DFT results

compound; symmetry; system; theory; result
ZrPtS₃Te; #156; -; rVV10; min. optical phonon freq. at Γ (imag. as negative) 28.27 cm-1
Mg₄Pt₂GaGe; #187; -; SevenNet-l3i5 (machine-learned potential); min. optical phonon freq. at Γ (imag. as negative) 48.05 cm-1
Li₂MgCdN₂; #160; -; GGA-PBEsol; "min. optical phonon freq. at Γ (imag. as negative) 160.5 cm-1; directionally averaged lattice thermal conductivity κ_L at 300 K 3.745 W m-1 K-1; in-plane (⊥ c) lattice thermal conductivity at 300 K 3.662 W m-1 K-1; κ_L,c(300 K) 3.912 W m-1 K-1; orientation-averaged phonon thermal conductivity at 300 K for isotopically pure material 3.852 W m-1 K-1"
Mg3Cu2In; P4/mmm; -1.5% biaxial strain in the (001) plane; PET-MAD-S 1.6 (machine-learned potential); min. optical phonon freq. at Γ (imag. as negative) 65.86 cm-1